According to r2SCAN+D4, C3HS5Cl in P1, #1 has a lattice energy (E_latt) of 119.6 kJ/mol. At the r2SCAN+D4 level, SbCl3F2 in P6_3/mmc, #194 shows a lattice energy (E_latt) of 42.3 kJ/mol. At the r2SCAN+D4 level, GaGe2IBr6 in P-1, #2 shows a lattice energy (E_latt) of 214.4 kJ/mol. According to r2SCAN+D4, HgSi2H6 in Pnnm, #58 has a lattice energy (E_latt) of 73.7 kJ/mol. At the r2SCAN+D4 level, CNSF3 in Cmc2_1, #36 shows a lattice energy (E_latt) of 46.8 kJ/mol. According to r2SCAN+D4, AlSO2Cl3 in P-1 has a lattice energy (E_latt) of 121.9 kJ/mol.